1. Y2LuScO6 in R3, ordered R3 structure with 100% unlike-atom pairs: DFT-PBE cell parameter a 5.655 Å, unit-cell edge length c 14.78 Å, ρ 6.008 g cm⁻³, mean nearest-neighbour distance 2.155 Å
2. Al4PSb3 in Pmm2, (001) plane strained biaxially by +1%: DFT-PBEsol cell volume per atom 27.1 Å³/atom
3. In4AlP4As in Imm2: MACE-MPA-0 (machine-learned potential) shear modulus (VRH average) 29.52 GPa, VRH-averaged elastic modulus E 77.65 GPa, isotropic Poisson ratio (VRH) 0.316, H_V (empirical estimate) 4.457 GPa, longitudinal wave speed c_L in a polycrystal 4.990 km s⁻¹, polycrystalline transverse sound velocity 2.591 km s⁻¹
4. NiCu5 in P4/mmm, -0.5% [100] uniaxial strain: DFT-PBEsol cell volume per atom 11.1 Å³/atom